Calculated properties

Mg₂SnTe₄ in No. 121 by PET-MAD-S 1.6+D3(BJ) (machine-learned potential) => Voigt–Reuss–Hill shear modulus 11.52 GPa, E_Hill 29.66 GPa, C11 31.55 GPa, C12 13.14 GPa, C13 22.48 GPa, C33 37.28 GPa
ZnTiCl₆ in No. 225 by vdW-DF => Voigt–Reuss–Hill shear modulus 12.70 GPa, E_Hill 33.97 GPa, C11 52.02 GPa, C12 26.04 GPa, C44 12.52 GPa
Mg₄IrAuIn₂ in No. 187 by MACE-MPA-0 (machine-learned potential) => Voigt–Reuss–Hill shear modulus 23.44 GPa, E_Hill 63.34 GPa, C11 110.2 GPa, C12 85.96 GPa, C13 27.23 GPa, C33 139.9 GPa
Ir2Pt3 in R-3m by PET-OMat-S (machine-learned potential) => Voigt–Reuss–Hill shear modulus 91.14 GPa, E_Hill 245.5 GPa, C11 431.2 GPa, C12 208.3 GPa, C13 178.3 GPa, C33 414.5 GPa
LiAgSnN₂ in No. 115 by LDA => Voigt–Reuss–Hill shear modulus 45.53 GPa, E_Hill 119.5 GPa, C11 200.0 GPa, C12 94.50 GPa, C13 64.21 GPa, C33 138.8 GPa
Mo₄CrW₅Co₂ in No. 12 by PET-OMat-S (machine-learned potential) => Voigt–Reuss–Hill shear modulus 71.46 GPa, E_Hill 195.4 GPa, Poisson's ratio (Hill) 0.367, longitudinal sound speed in the polycrystalline material 5.039 km s⁻¹, transverse acoustic velocity vT in polycrystalline form 2.311 km s⁻¹, ΘD (elastic) 312.8 K
La₄AlSiNO₈ in No. 14 by r2SCAN => Voigt–Reuss–Hill shear modulus 55.17 GPa, E_Hill 143.6 GPa, Poisson's ratio (Hill) 0.301, longitudinal sound speed in the polycrystalline material 6.036 km s⁻¹, transverse acoustic velocity vT in polycrystalline form 3.220 km s⁻¹
TiFePd₂ in No. 139 by EAM (force field) => Voigt–Reuss–Hill shear modulus 41.95 GPa, E_Hill 115.4 GPa, C11 177.2 GPa, C12 144.0 GPa, C13 138.4 GPa, C33 186.9 GPa
HfSe₂ in No. 194 by optPBE-vdW => Voigt–Reuss–Hill shear modulus 15.65 GPa, E_Hill 40.36 GPa, relative total energy (Pnma phase taken as zero) -79.93 meV per atom, Poisson's ratio (Hill) 0.290
Ti₂CuAl in No. 11 by EAM (force field) (remark: doubtful: it relaxed to a cell whose proportions differ from the given one's by over 8%) => Voigt–Reuss–Hill shear modulus 25.79 GPa, E_Hill 69.29 GPa, Poisson's ratio (Hill) 0.343, longitudinal sound speed in the polycrystalline material 4.735 km s⁻¹, transverse acoustic velocity vT in polycrystalline form 2.312 km s⁻¹, ΘD (elastic) 306.7 K
V3Si5Ge in C2 by PET-MAD-S 1.6 (machine-learned potential) => Voigt–Reuss–Hill shear modulus 145.4 GPa, E_Hill 339.2 GPa, Poisson's ratio (Hill) 0.166, longitudinal sound speed in the polycrystalline material 8.264 km s⁻¹, transverse acoustic velocity vT in polycrystalline form 5.229 km s⁻¹, ΘD (elastic) 734.2 K
PdSiS in No. 29 by MACE-MPA-0 (machine-learned potential) => Voigt–Reuss–Hill shear modulus 28.75 GPa, E_Hill 77.25 GPa, Poisson's ratio (Hill) 0.344, longitudinal sound speed in the polycrystalline material 4.692 km s⁻¹, transverse acoustic velocity vT in polycrystalline form 2.290 km s⁻¹, ΘD (elastic) 298.9 K
C₆H₁₈N₈O₆Te₂ in No. 2 by rVV10 => Voigt–Reuss–Hill shear modulus 9.01 GPa, E_Hill 22.50 GPa, Poisson's ratio (Hill) 0.248
K₄ThSe₄ in No. 12 by PBEsol => Voigt–Reuss–Hill shear modulus 9.55 GPa, E_Hill 24.63 GPa, Poisson's ratio (Hill) 0.289, longitudinal sound speed in the polycrystalline material 2.990 km s⁻¹, transverse acoustic velocity vT in polycrystalline form 1.629 km s⁻¹
Sn₂Si₆C₇Ge in No. 160 by PET-OMAD-S (machine-learned potential) => Voigt–Reuss–Hill shear modulus 97.33 GPa, E_Hill 243.3 GPa, C11 292.1 GPa, C12 88.52 GPa, C13 87.80 GPa, C33 349.2 GPa
CoPt6Ni in P4/mmm by PET-OMat-S (machine-learned potential) => Voigt–Reuss–Hill shear modulus 78.36 GPa, E_Hill 210.0 GPa, C11 292.5 GPa, C12 182.0 GPa, C13 181.0 GPa, C33 294.0 GPa
full-Heusler MnCo₂Si by SevenNet-0 (machine-learned potential) => Voigt–Reuss–Hill shear modulus 43.38 GPa, E_Hill 121.3 GPa, C11 212.8 GPa, C12 191.7 GPa, C44 99.67 GPa, Poisson's ratio (Hill) 0.398
ordered Hf₀.₅Ti₀.₅Pd₂ in No. 131 by PET-OMat-S (machine-learned potential) => Voigt–Reuss–Hill shear modulus 39.92 GPa, E_Hill 110.4 GPa, largest normal-mode wavenumber at the simulation cell's Brillouin-zone center 253.2 cm-1, total energy with respect to the Cmmm-ordered phase -7.154 meV per atom, Poisson's ratio (Hill) 0.383
Na₂TiN₂ in No. 164, on the lattice of Cu2TiN2 by HISS (remark: doubtful: the result may have an error that comes from the set-up or the analysis) => Voigt–Reuss–Hill shear modulus 78.62 GPa, E_Hill 198.6 GPa, C11 416.8 GPa, C12 170.4 GPa, C13 89.54 GPa, C33 98.32 GPa
α-YSF in No. 129 by LDA => Voigt–Reuss–Hill shear modulus 68.90 GPa, E_Hill 174.8 GPa, C11 210.3 GPa, C12 82.66 GPa, C13 86.70 GPa
ZrSe₂ in No. 166 by vdW-DF2 => Voigt–Reuss–Hill shear modulus 12.25 GPa, E_Hill 31.93 GPa, C11 93.00 GPa, C12 20.32 GPa, C13 8.15 GPa
Ti2MoN3 in Immm by PET-OMat-S (machine-learned potential) => Voigt–Reuss–Hill shear modulus 110.4 GPa, E_Hill 292.4 GPa, Poisson's ratio (Hill) 0.324, longitudinal sound speed in the polycrystalline material 8.008 km s⁻¹, transverse acoustic velocity vT in polycrystalline form 4.082 km s⁻¹, ΘD (elastic) 637.2 K
In₂BiAs in No. 115, on the lattice of In2BiSb by LDA => Voigt–Reuss–Hill shear modulus 18.41 GPa, E_Hill 45.69 GPa, C11 56.31 GPa, C12 11.61 GPa, C13 20.36 GPa, C33 47.16 GPa
Ba₂GaAgO₄ in No. 123, on the lattice of Ba2ScAgO4 by SevenNet-0 (machine-learned potential) => Voigt–Reuss–Hill shear modulus 28.47 GPa, E_Hill 74.29 GPa, C11 94.24 GPa, C12 41.68 GPa, C13 44.74 GPa, C33 126.5 GPa